Simulation summary

We ran RPBE//rev-vdW-DF2 on an adlayer of PtCp on Si-terminated PtSi(011) (axes b < a < c) (1.58 nm² cell) (remark: not checked against measurements; lies above a mixture of thinner and denser layers in rev-vdW-DF2) and found that its mean formation energy per adsorbate (1.3 per nm², against Pt(s), CH4(g) and H2(g)) is 6.03 eV.

We ran optB88-vdW//rev-vdW-DF2 on an adlayer of CoCp on Al/Co-terminated CoAl(110) (1.6 nm² cell) (remark: not checked against measurements; the program warned about an electronic state) and found that its mean formation energy per adsorbate (1.3 per nm², against Co(s), CH4(g) and H2(g)) is 4.87 eV, its mean formation energy per adsorbate (1.9 per nm², against Co(s), CH4(g) and H2(g)) is 4.87 eV, its mean formation energy per adsorbate (3.8 per nm², against Co(s), CH4(g) and H2(g)) is 5.28 eV and its mean formation energy per adsorbate (4.4 per nm², against Co(s), CH4(g) and H2(g)) is 5.55 eV.